Calculated properties

* CsBiN (C2/m), As substituting for N, 1 in 8: LDA mean density of states in a window of roughly ±0.4 eV centred on E<sub>F</sub> 0.587 states/eV per atom
* MgIrP (Pnma), H<sub>i</sub><sup>0</sup> defect, 24-atom supercell, referenced to the pure elements: PBEsol formation enthalpy 0.65 eV
* Co<sub>2</sub>Cu<sub>2</sub>Al (I4/mmm): r2SCAN (remark: doubtful: it relaxed to a cell whose proportions differ from the given one's by over 8%) polycrystalline longitudinal elastic wave velocity v<sub>l</sub> 5.524 km s⁻¹, speed of sound (shear waves, polycrystal) 2.720 km s⁻¹, Debye characteristic temperature from elastic data 400.2 K
* Mg3RhZn8 (Cm), neutral Zn vacancy (site 3 of 4), 36-atom cell: r2SCAN (remark: doubtful: a label or description may not fit the structure that was computed) mean radial displacement of the defect's first coordination shell (positive outward) -0.190 Å, largest host-atom relaxation distance 2.143 Å
* (111)-oriented Pd<sub>6</sub>Zn<sub>2</sub>B surface (Fm-3m), 4.6-Å-thick slab: PBEsol (remark: doubtful) mean density of states in a window of roughly ±0.2 eV centred on E<sub>F</sub> 0.476 states/eV per atom
* Rb3WO3F3 (R3), P substituting for O, 1 in 9: M05-2X theoretical HOMO-LUMO energy gap ΔE<sub>HL</sub> 3.862 eV, total spin moment per cell 1 μB, highest spin moment of any atom 0.403 μB
* (110)-oriented VW<sub>2</sub>Cr<sub>3</sub> surface (P4/mmm), 4.2-Å-thick slab: HSE06 mean density of states in a window of roughly ±0.2 eV centred on E<sub>F</sub> 1.042 states/eV per atom
* (100)-oriented Fr<sub>2</sub>HgF<sub>2</sub>Cl<sub>2</sub> surface (I4/mmm), 9.9-Å-thick slab: r2SCAN ionisation energy 5.67 eV